Calculated properties

Q: What does r2SCAN-D4//ωB97X-D3(BJ) give for the insertion Ta(CH3)3Cl2(g) + GeH2(g) → Ta(GeH2CH3)(CH3)2Cl2(g) (remark: the same calculation in ωB97M-V missed its lab check on transition metals' reaction enthalpies)?
A: The heat of reaction ΔH at 298 K is -182.8 kJ/mol.